Co$_4$IrRu$_2$Ti (C2/m), point defect Rh$_{\mathrm{Co}}$ (site 1 of 3), site fraction 1/16 / r²SCAN / mean density of states in a window of roughly ±0.4 eV centred on E$_F$ 1.168 states/eV per atom
Bi$_3$Zr$_4$ (I$\bar{4}$3d), point defect Zr$_{\mathrm{i}}$ (q = 0), supercell size: 28 atoms / r2SCAN+SOC / mean density of states in a window of roughly ±0.4 eV centred on E$_F$ 0.655 states/eV per atom
Pt$_2$S$_2$SeTe (P2/m), point defect V$_{\mathrm{Pt}}$ (q = 0) (next to 4 S and 2 Se), supercell size: 24 atoms / r2SCAN+rVV10 / mean density of states in a window of roughly ±0.4 eV centred on E$_F$ 0.381 states/eV per atom
GaRh$_4$Sc$_3$ (R$\bar{3}$m), point defect Al$_{\mathrm{Ga}}$, site fraction 1/4 / r2SCAN+rVV10 / mean density of states in a window of roughly ±0.4 eV centred on E$_F$ 0.299 states/eV per atom